compound, space group, functional, volumetric mass density [g/cc], ΔE vs. competing phases [meV per atom], cohesive energy of the solid [eV/atom]
cubic Cs₂LiInF₆ (cesium lithium indium fluoride), Fm3̄m, r2SCAN meta-GGA, 5.08, 24, 4.06